Q: What does DFT (r2SCAN) give for Zr2VO5(PO4) (space group Aem2)?
A: The optical dielectric constant is 3.73, the minimum optical vibrational frequency is 40 cm^-1, the highest zone-centre vibrational frequency including the LO shift is 1279 cm^-1, the greatest of the three principal refractive indices is 2.01 and the largest principal Born effective charge of Zr is 7.24 e.

Task: estimate the DFT (r2SCAN) result for NaLi2BrCl2 (space group Cmc21).
Answer: optical dielectric constant 2.39, minimum optical phonon frequency at q = 0 59 cm^-1, highest zone-centre vibrational frequency including the LO shift 419 cm^-1 and mean infrared-active phonon frequency 156 cm^-1

Task: estimate the DFT (r2SCAN) result for KBeBO3 (space group Cc).
Answer: optical dielectric constant 2.30

Q: What does DFT (r2SCAN) give for ordered Na0.5Li0.5B6C (space group Pm)?
A: The optical dielectric constant is 6.99, the minimum optical phonon frequency at q = 0 is 183 cm^-1 and the highest zone-centre vibrational frequency including the LO shift is 1484 cm^-1.

Task: estimate the DFT (r2SCAN) result for Li3BiBr6 (space group P31m).
Answer: optical dielectric constant 3.37, minimum optical phonon frequency at q = 0 37 cm^-1, highest zone-centre vibrational frequency including the LO shift 382 cm^-1 and mean infrared-active phonon frequency 109 cm^-1

Task: estimate the DFT (r2SCAN) result for CaLa2O4 (space group Fd-3m).
Answer: optical dielectric constant 3.62, minimum optical phonon frequency at q = 0 47 cm^-1 and highest zone-centre vibrational frequency including the LO shift 516 cm^-1

Task: estimate the DFT (r2SCAN) result for PbZnS2 (space group Pnma).
Answer: optical dielectric constant 7.35, minimum optical phonon frequency at q = 0 29 cm^-1 and highest zone-centre vibrational frequency including the LO shift 345 cm^-1

Task: estimate the DFT (r2SCAN) result for TlCuZrSe3 (space group Cmcm).
Answer: optical dielectric constant 11.95

Q: What does DFT (r2SCAN) give for CuPtPS2 (space group Cmc21)?
A: The optical dielectric constant is 17.61, the minimum optical vibrational frequency is 87 cm^-1, the highest zone-centre vibrational frequency including the LO shift is 489 cm^-1, the greatest of the three principal refractive indices is 4.28 and the average Born effective charge of Pt is -1.54 e.

Q: What does DFT (r2SCAN) give for RbCdScTe3 (space group R3m)?
A: The optical dielectric constant is 6.86, the minimum optical vibrational frequency is 31 cm^-1, the highest zone-centre vibrational frequency including the LO shift is 231 cm^-1, the greatest of the three principal refractive indices is 2.73 and the largest principal Born effective charge of Sc is 4.59 e.

Task: estimate the DFT (r2SCAN) result for HeAs2Se3 (space group Pmn21).
Answer: optical dielectric constant 6.82

Q: What does DFT (r2SCAN) give for CsBiO2 (space group C2/c)?
A: The optical dielectric constant is 3.61, the minimum optical phonon frequency at q = 0 is 48 cm^-1 and the highest zone-centre vibrational frequency including the LO shift is 595 cm^-1.

Task: estimate the DFT (r2SCAN) result for potassium aluminate (space group Pbca).
Answer: optical dielectric constant 2.59, minimum optical vibrational frequency 23 cm^-1, highest zone-centre vibrational frequency including the LO shift 932 cm^-1 and in-phase vibration frequency of K and its periodic replicas 142 cm^-1

Task: estimate the DFT (r2SCAN) result for RbGe3As3 (space group Pnma).
Answer: optical dielectric constant 10.12

Q: What does DFT (r2SCAN) give for cubic perovskite ThTaN3?
A: The optical dielectric constant is 16.58, the minimum optical phonon frequency at q = 0 is -326 cm^-1 and the highest zone-centre vibrational frequency including the LO shift is 813 cm^-1.

Task: estimate the DFT (r2SCAN) result for K3Ta3O6(BO3)2 (space group P-62m).
Answer: optical dielectric constant 3.87, minimum optical vibrational frequency 52 cm^-1, highest zone-centre vibrational frequency including the LO shift 1417 cm^-1, greatest of the three principal refractive indices 2.00 and largest principal Born effective charge of Ta 8.81 e